theta-aluminum oxide (C2/m, #12), defect pair of a N atom occupying an O lattice site and a Mg atom occupying an Al lattice site, charge +1, spin 1/2, on the O site with 3 Al at a mean 1.83 Å and the Al site with 6 O at a mean 1.93 Å, about C1 symmetry, nucleus: O with 3 Al at 1.73 to 1.87 Å, 2.71 Å from the atom with the most spin / r2SCAN on HSE06 geometries (remark: in a test radical the isotropic part was over 25% off the all-electron value) / isotropic ¹⁷O hyperfine coupling a: -7.95 MHz / axial ¹⁷O hyperfine coupling b (A∥ = a + 2b): -4.70 MHz